* Ni2CoMoO6 [Pc]: r²SCAN+U total magnetic moment per atom 0.00 Bohr magnetons per atom
* GeBi2Se [I4/mmm]: r²SCAN+D4 formation energy 0.08 eV/atom